Simulation summary

Within r²SCAN, Pt2Gd [No. 194] is found to have a bulk modulus of 171 GPa. Within r²SCAN, RbNaBe2F6 [Immm] is found to have a bulk modulus of 28 GPa. Rh2Ti7B10 [No. 65] was studied in GGA-PBE, where its bulk modulus equals 233 GPa. Within r²SCAN, Al3Zr4 [No. 191] is found to have a bulk modulus of 112 GPa. Within r²SCAN, Al5Lu4Eu2 [No. 139] is found to have a bulk modulus of 48 GPa. Ti3Ta5V16 [P-43m] was studied in r²SCAN, where its bulk modulus equals 177 GPa. Within r²SCAN, Zn2Pt2K [No. 139] is found to have a bulk modulus of 86 GPa. Within r²SCAN, Cd2AsCl2 [No. 14] is found to have a bulk modulus of 35 GPa. AuY2 [No. 62] was studied in r²SCAN, where its bulk modulus equals 67 GPa. Within r²SCAN, La2TlRb3O4 [No. 166] (no spin) is found to have a bulk modulus of 48 GPa. Within r²SCAN, Be2LiBO4 [No. 31] is found to have a bulk modulus of 199 GPa. Within r²SCAN, TiCoSi [Pnma] (no spin) is found to have a bulk modulus of 196 GPa. Within r2SCAN+rVV10, NiTlCl3 [No. 221] is found to have a bulk modulus of 51 GPa. Within r2SCAN+rVV10, HgSrNa2P2 [No. 26] is found to have a bulk modulus of 44 GPa. InCd3RbO5 [No. 10] was studied in r²SCAN, where its bulk modulus equals 120 GPa. Within GGA-PBE, Co2LaGe2 [No. 139] is found to have a bulk modulus of 106 GPa.